PtCoSe$_{4}$ (space group #12), 2D sheet, 1 monolayer by r2SCAN+rVV10 → formation energy -0.24 eV/atom
Ag$_{2}$KCs$_{3}$As$_{2}$ (space group #6) by HSE06 → formation energy -0.41 eV/atom
BaPt2Zn4 (space group P42/mnm) by r2SCAN+D3(BJ) → formation energy -0.57 eV/atom
Ga$_{3}$PdMg$_{2}$ (space group #194) by r2SCAN+D3(BJ) (remark: doubtful: it includes the strain energy of another functional's geometry) → formation energy -0.40 eV/atom
Fr$_{2}$Se (space group #225) by GAM → formation energy -0.82 eV/atom
TiCoNi2Si2 (space group P21/m) by mBEEF (remark: doubtful: it includes the strain energy of another functional's geometry) → formation energy -0.62 eV/atom
NiTiBaAs$_{2}$ (space group #119) by r2SCAN+rVV10 (remark: doubtful: it includes the strain energy of another functional's geometry) → formation energy -1.06 eV/atom
PbSn$_{3}$Zn$_{2}$Ba$_{3}$ (space group #8) by HSE06 → formation energy -0.59 eV/atom
In$_{4}$Cu$_{4}$TeSe$_{3}$S$_{4}$ (space group #1) by LDA (remark: doubtful: it includes the strain energy of another functional's geometry) → formation energy -0.45 eV/atom
Ta$_{2}$ZrN$_{4}$ (space group #63) by PBEsol → formation energy -1.39 eV/atom
CeH2P2O6 (space group P-3m1) by r2SCAN+D4 → formation energy -2.28 eV/atom
TiAl8 (space group I4/mmm) by HSE06 (remark: doubtful: it includes the strain energy of another functional's geometry) → formation energy -0.10 eV/atom
In$_{2}$Pd$_{3}$La (space group #194) by PET-OMAD-S (machine-learned potential) → formation energy -0.70 eV/atom
MnTi$_{2}$F$_{9}$ (space group #164) by r2SCAN+rVV10 (remark: doubtful: it includes the strain energy of another functional's geometry) → formation energy -3.50 eV/atom
AgIrMoW (space group #51) by LDA (remark: doubtful: it includes the strain energy of another functional's geometry) → formation energy 0.12 eV/atom
Ru4Ni3PtAl8 (space group I4/mmm) by PBEsol → formation energy -0.78 eV/atom